Computed values

Task: estimate the r²SCAN+rVV10 result for a (101)-oriented surface of Ga8Ac16AsN23 (space group P2, No. 3).
Answer: ionization potential (semilocal DFT) 3.10 eV and EA (semi-local DFT) 1.58 eV

Q: What does r²SCAN+rVV10 give for a (010)-oriented surface of VTi2GaO8 (space group Pc, No. 7) (atoms: as cut)?
A: The ionization potential (semilocal DFT) is 6.99 eV and the EA (semi-local DFT) is 4.77 eV.

Q: What does r²SCAN give for a (100)-oriented surface of Be2SrN2 (space group I4/mcm, No. 140)?
A: The ionization potential (semilocal DFT) is 3.30 eV and the EA (semi-local DFT) is 0.96 eV.

Task: estimate the r²SCAN+rVV10 result for a (10-10)-oriented surface of wurtzite aluminum phosphide (against: water).
Answer: ionization potential (semilocal DFT) 5.90 eV and EA (semi-local DFT) 3.64 eV

Q: What does r²SCAN+rVV10 give for a (0001)-oriented surface of HgAs2O6 (space group P-31m, No. 162)?
A: The ionization potential (semilocal DFT) is 6.63 eV and the EA (semi-local DFT) is 5.12 eV.

Q: What does r²SCAN+rVV10 give for a (1-10)-oriented surface of MoWO6 (space group P-1, No. 2)?
A: The ionization potential (semilocal DFT) is 8.19 eV and the EA (semi-local DFT) is 5.91 eV.

Q: What does r²SCAN+rVV10 give for the (01-15) surface of Th3N4 (space group R-3m) (atoms: as cut)?
A: The ionization potential (semilocal DFT) is 4.36 eV and the EA (semi-local DFT) is 2.62 eV.

Q: What does r²SCAN+rVV10 give for the (0001) surface of K6MgTa2(PO4)6 (space group P-3)?
A: The ionization potential (semilocal DFT) is 5.51 eV and the EA (semi-local DFT) is 1.41 eV.

Q: What does r²SCAN+rVV10 give for a (10-10)-oriented surface of silicon carbide (SiC) (space group P63mc, No. 186) (against: water)?
A: The ionization potential (semilocal DFT) is 5.91 eV and the EA (semi-local DFT) is 3.19 eV.
As measured, SiC (4H, P63mc) has an electron affinity of 3.7 eV. As measured, SiC (phase not stated) has an ionisation energy of 6.46 eV (p-type; sum of electron affinity and band gap).

Q: What does r²SCAN+rVV10 give for a (001)-oriented surface of Na2Cs3GeAs3 (space group C2/m, No. 12)?
A: The ionization potential (semilocal DFT) is 1.81 eV and the EA (semi-local DFT) is 0.77 eV.

Task: estimate the r²SCAN+rVV10 result for the (201) surface of LaIrO3 (space group Pnma) (remark: about 1.0 eV more on a face of like energy).
Answer: ionization potential (semilocal DFT) 3.43 eV and EA (semi-local DFT) 2.32 eV

Q: What does r²SCAN+rVV10 give for a (0001)-oriented surface of Tc2NiO8 (space group P-3m1, No. 164)?
A: The ionization potential (semilocal DFT) is 8.16 eV and the EA (semi-local DFT) is 5.63 eV.

Q: What does r²SCAN+rVV10 give for a (01-12)-oriented surface of calcium cyanamide (CaCN2) (space group R-3m, No. 166)?
A: The ionization potential (semilocal DFT) is 4.92 eV and the EA (semi-local DFT) is 1.00 eV.

Q: What does r²SCAN+rVV10 give for a (10-1)-oriented surface of BiNa2KO4 (space group P2/c, No. 13) (against: water)?
A: The ionization potential (semilocal DFT) is 5.13 eV and the EA (semi-local DFT) is 3.32 eV.

Task: estimate the r²SCAN result for a (210)-oriented surface of orthorhombic TiSm2O5 (against: GaAs) (remark: 4f levels left out).
Answer: ionization potential (semilocal DFT) 6.44 eV and EA (semi-local DFT) 2.49 eV

Task: estimate the r²SCAN result for the (010) surface of GdGaO3 (space group Pnma) (against: GaN) (remark: about 0.7 eV less on a face of like energy).
Answer: ionization potential (semilocal DFT) 6.94 eV and EA (semi-local DFT) 2.30 eV

Task: estimate the r²SCAN+rVV10 result for a (001)-oriented surface of NbMnO5 (space group P4/n, No. 85).
Answer: ionization potential (semilocal DFT) 8.15 eV and EA (semi-local DFT) 6.98 eV

Task: estimate the r²SCAN+rVV10 result for a (010)-oriented surface of SnLi2TeO6 (space group Pnn2, No. 34).
Answer: ionization potential (semilocal DFT) 8.21 eV and EA (semi-local DFT) 5.09 eV

Q: What does r²SCAN+rVV10 give for a (010)-oriented surface of SnCdLiNaS4 (space group Pc, No. 7) (against: water)?
A: The ionization potential (semilocal DFT) is 5.72 eV and the EA (semi-local DFT) is 3.33 eV.

Task: estimate the r²SCAN+rVV10 result for a (100)-oriented surface of perovskite barium stannate (against: water) (remark: from the mean of two faces 2.0 eV apart).
Answer: ionization potential (semilocal DFT) 5.05 eV and EA (semi-local DFT) 3.37 eV
As measured, BaSnO3 (Pm-3m) has an ionisation energy of 7.01 eV and an electron affinity of 3.91 eV.

Task: estimate the r²SCAN+rVV10 result for the (0001) surface of CsLuTe2 (space group P63/mmc) (remark: about 3.3 eV more on a face of like energy).
Answer: ionization potential (semilocal DFT) 1.45 eV and EA (semi-local DFT) -0.13 eV

Task: estimate the r²SCAN result for a (010)-oriented surface of LuCs3H6 (space group C2/m, No. 12) (remark: about 0.6 eV less on a face of like energy).
Answer: ionization potential (semilocal DFT) 4.76 eV and EA (semi-local DFT) 1.61 eV

Q: What does r²SCAN give for the (0001) surface of CsLa2PaO6 (space group P-3m1)?
A: The ionization potential (semilocal DFT) is 2.38 eV and the EA (semi-local DFT) is -1.20 eV.

Q: What does r²SCAN+rVV10 give for a (010)-oriented surface of wurtz-stannite SnCdLi2S4?
A: The ionization potential (semilocal DFT) is 6.31 eV and the EA (semi-local DFT) is 3.74 eV.